Calculated properties

| Compound | Case | Theory | Remark | Result |
|---|---|---|---|---|
| amorphous SiO₂ with 4.1 OH per 100 Å² of surface | reaction [C7H17NO2Si]H* + Hf(NMe2)4 → [C7H17NO2Si]Hf(NMe2)3* + HNMe2 (Hf(NMe2)4 = tetrakis(dimethylamido)hafnium) at a full inhibitor layer of (3-aminopropyl)triethoxysilane (bound by APTES + H* → SiC7H18NO2* + C2H6O; 1.4 per nm²), lateral cell area: 1.45 nm² | rev-vdW-DF2//r²SCAN+rVV10 | not checked against measurements; a higher saddle may lie on the way; one patch of a glass that a learned potential made; the slab has a lower form | transition-state energy referenced to the reactants at infinite separation -0.17 eV; E_a from the adsorbed state 0.43 eV |
| amorphous Si₃N₄ film surface with NH₂ and NH site densities of 4.3 and 4.3 nm⁻², respectively | reaction N-H* + MoCl5 → N-MoCl4* + HCl at a full inhibitor layer of acetylacetone (enol) (bound by Hacac + NH2* → C5H7O2* + NH3; 3.4 per nm²), less one molecule per cell,, lateral cell area: 1.16 nm² | optB88-vdW//r²SCAN+rVV10 | not checked against measurements; from a constrained structure, not a true saddle; its edge-sharing tetrahedra may be unusually reactive; one patch of a glass that a learned potential made; the slab has a lower form; the true top may be higher | transition-state energy referenced to the reactants at infinite separation 0.08 eV; E_a from the adsorbed state 1.68 eV; ΔE_TS, inhibited minus uninhibited surface, each at its best site 1.10 eV |